| formula | symmetry | method | result |
|---|---|---|---|
| Ba2MgZn4Ga3 | P-4m2 | r2SCAN | magnetic moment per atom 0.0 μB/atom |
| KScNpCl6 | C2/c | r2SCAN+U | minimum Sc–Cl interatomic distance 2.56 angstrom; minimum Np–Cl interatomic distance 2.75 angstrom; minimum K–Cl interatomic distance 3.12 angstrom |
| PdZrSe2 | P21/c | r2SCAN+rVV10 | mean Bader charge on palladium atoms -0.35 e; mean Bader charge on zirconium atoms 1.89 e; mean Bader charge on selenium atoms -0.77 e |
| Ca6Sn2NS | Fm-3m | r2SCAN+rVV10 | bulk modulus B0 51 GPa |
| Sr12Ti8O27 | P-1 | r2SCAN+U | minimum Ti–O interatomic distance 1.81 angstrom; minimum Sr–O interatomic distance 2.46 angstrom |
| Ba3In2P4 | Pnnm | r2SCAN+rVV10 | electron effective mass along c 0.18 m₀; conduction-band effective mass along a 0.29 m₀; electron m* (∥ b) 0.59 m₀ |
| α-RuP4 | - | r2SCAN | second-order elastic constant C46 22.1 GPa |
| LiAgAt2 | P3m1 | r2SCAN shifted to the HSE06 gap with spin–orbit coupling | RI (long-wavelength limit) 2.19; high-frequency dielectric constant 4.81; n(589 nm) 2.36; Δn (long-wavelength limit) 0.014; birefringence (λ = 589 nm) 0.007; energy at which direct absorption first reaches 1 per micrometre 1.65 eV |